{"compound": "Ga₃AlPAs₃", "space_group": "P3m1, #156", "system": "under biaxial strain of +2% in the (101̄0) plane", "method": "PBEsol+SOC", "average electron effective mass [m_0]": 0.05}
{"compound": "NbMo₇", "space_group": "P4/mmm, #123", "method": "MACE-MPA-0 (machine-learned potential)", "average volume per atom [A^3/atom]": 16.0}
{"compound": "Ba₂SrAl₂As₄", "space_group": "C2/m, #12", "method": "HSE", "computed direct gap Eg,dir [eV]": 0.745}
{"compound": "Cr3Os", "space_group": "Pm-3n", "method": "LDA", "remark": "doubtful: it includes the strain energy of another functional's geometry", "ΔEf [eV atom⁻¹]": 0.04}
{"compound": "C₃₆H₃₀N₄", "space_group": "P1̄, #2", "system": "pressurized to 2 GPa", "method": "HSE06+D3(BJ)", "computed bandgap [eV]": 1.22}
{"compound": "Sc₂NbVO₈", "space_group": "I4̄m2, #119", "system": "lattice fixed to that of Y₂NbVO₈", "method": "HSE", "nearest-neighbor distance averaged over all atoms [Å]": 1.868, "average nearest-neighbor distance at the 8-coordinate Sc site [Å]": 2.380}
{"compound": "LaNi₂AsN", "space_group": "Cmcm, #63", "method": "LDA (VWN)", "DOS near EF (about ±0.2 eV) [states/eV per atom]": 0.707}
{"compound": "Lu3O4I", "space_group": "P4/mmm", "method": "r²SCAN", "ΔEf [eV atom⁻¹]": -3.40}
{"compound": "GdAgS₂", "space_group": "I4₁md, #109", "method": "BEEF-vdW", "magnetic moment per atom [μB per atom]": 1.75}
{"compound": "PbZnS2", "space_group": "I-42d", "method": "HSE", "average volume per atom [A^3/atom]": 24.5}
{"compound": "YInSe₃", "space_group": "R3m, #160", "method": "HSE06+D3(BJ)", "computed direct gap Eg,dir [eV]": 1.530}
{"compound": "MgY2Ag", "space_group": "P4mm", "method": "WC", "DOS near EF (about ±0.2 eV) [states/eV per atom]": 1.277, "average band velocity magnitude at EF [10⁵ m/s]": 2.427}
{"compound": "beta′-MoO₃", "method": "SOGGA11", "remark": "doubtful", "average electron effective mass [m_0]": 0.45}
{"compound": "Rb2AgCuTe2", "space_group": "P-6m2", "method": "mBEEF", "average volume per atom [A^3/atom]": 33.5}
{"compound": "Y₃Se₂", "space_group": "R3̄m, #166", "system": "lattice fixed to that of In₃Se₂", "method": "GGA-PBEsol", "computed bandgap [eV]": 0.00}
{"compound": "alpha-Sn", "system": "+4.5% shear, axes [001] and [110]", "method": "r²SCAN", "DOS near EF (about ±0.2 eV) [states/eV per atom]": 0.049, "elastic strain energy [meV/atom]": 6.754, "shear component of the stress tensor [GPa]": 1.355}
{"compound": "SrLaRu₂Ge₂", "space_group": "P4mm, #99", "method": "optB88-vdW", "remark": "doubtful: it includes the strain energy of another functional's geometry", "ΔEf [eV atom⁻¹]": -0.56}
{"compound": "Ni₅Ag₂Sn", "space_group": "I4/mmm, #139", "method": "HSE", "ΔEf [eV atom⁻¹]": 0.10}
{"compound": "C4N4O4Sn", "space_group": "P21/c", "method": "B3LYP", "computed direct gap Eg,dir [eV]": 5.873}
{"compound": "CaSn₄Se₅", "space_group": "R3̄m, #166", "method": "PET-OMat-S (machine-learned potential)", "ΔEf [eV atom⁻¹]": -0.74}
{"compound": "V₂CrFe", "space_group": "Fm3̄m, #225", "method": "r2SCAN+rVV10", "remark": "doubtful: a missing or small moment may come from starting with too little spin, or none", "DOS near EF (about ±0.2 eV) [states/eV per atom]": 0.350, "average band velocity magnitude at EF [10⁵ m/s]": 3.311}
{"compound": "SrLi₆Zn₄", "space_group": "P6̄m2, #187", "system": "lattice fixed to that of SrMg₆Zn₄", "method": "MACE-MPA-0 (machine-learned potential)", "single-crystal elastic constant C44 [GPa]": 11.15, "isotropic Poisson ratio (VRH)": 0.235, "longitudinal acoustic velocity (polycrystalline average) [km s⁻¹]": 3.152, "aggregate shear-wave velocity VS [km s⁻¹]": 1.855, "θD^el [K]": 219.8}
{"compound": "Au₇Ge", "space_group": "Fm3̄m, #225", "method": "AM05", "ΔEf [eV atom⁻¹]": 0.03}
{"compound": "Ca₂Cu₃As", "space_group": "R3̄m, #166", "method": "PET-OMat-S (machine-learned potential)", "average volume per atom [A^3/atom]": 18.1}